As2FrS4 (space group P-1, no. 2) / r2SCAN+rVV10 / mean Bader basin volume (Fr) 38.6 Å³ / mean Bader basin volume (As) 21.4 Å³ / mean Bader basin volume (S) 27.8 Å³
InCrSe3 (space group Pnma) / r2SCAN+rVV10 / mean Bader basin volume (In) 20.4 Å³ / mean Bader basin volume (Cr) 11.1 Å³ / mean Bader basin volume (Se) 32.0 Å³
ScUS3 (space group Cmcm) / r²SCAN / mean Bader basin volume (Sc) 10.1 Å³ / mean Bader basin volume (U) 20.2 Å³ / mean Bader basin volume (S) 25.2 Å³
BaPd2In3 (space group Cmcm) / r²SCAN / mean Bader basin volume (Ba) 29.1 Å³ / mean Bader basin volume (Pd) 22.3 Å³ / mean Bader basin volume (In) 23.8 Å³
AuS2Sb2 (space group P2_1/m, no. 11) / r2SCAN+rVV10 / mean Bader basin volume (Au) 28.8 Å³ / mean Bader basin volume (Sb) 22.7 Å³ / mean Bader basin volume (S) 27.2 Å³
Ba4Fe2O10Pt (space group Cmce, no. 64) / r2SCAN+U / mean Bader basin volume (Ba) 22.8 Å³ / mean Bader basin volume (Fe) 7.0 Å³ / mean Bader basin volume (Pt) 11.9 Å³ / mean Bader basin volume (O) 13.2 Å³
In5Bi (space group R32) / r²SCAN / mean Bader basin volume (In) 26.8 Å³ / mean Bader basin volume (Bi) 32.6 Å³
AlCo6Hf5 (space group Immm, no. 71) / r²SCAN / mean Bader basin volume (Hf) 13.6 Å³ / mean Bader basin volume (Co) 17.3 Å³ / mean Bader basin volume (Al) 10.7 Å³
RbCrSnCl6 (space group P312) / r2SCAN+U+rVV10 / mean Bader basin volume (Rb) 28.6 Å³ / mean Bader basin volume (Cr) 9.2 Å³ / mean Bader basin volume (Sn) 22.8 Å³ / mean Bader basin volume (Cl) 33.0 Å³
F12OTl2Zr3 (space group R-3m, no. 166) / r²SCAN / mean Bader basin volume (Tl) 29.2 Å³ / mean Bader basin volume (Zr) 9.4 Å³ / mean Bader basin volume (O) 12.9 Å³ / mean Bader basin volume (F) 13.2 Å³
Ag2AlGa8 (space group C2/m, no. 12) / r²SCAN / mean Bader basin volume (Ag) 21.7 Å³ / mean Bader basin volume (Ga) 19.4 Å³ / mean Bader basin volume (Al) 10.6 Å³
C12H8CuMo3N4O11 (space group P-1, no. 2) / r2SCAN+rVV10 / mean Bader basin volume (Cu) 9.1 Å³ / mean Bader basin volume (Mo) 10.0 Å³ / mean Bader basin volume (C) 9.1 Å³ / mean Bader basin volume (O) 16.0 Å³ / mean Bader basin volume (N) 12.0 Å³ / mean Bader basin volume (H) 5.7 Å³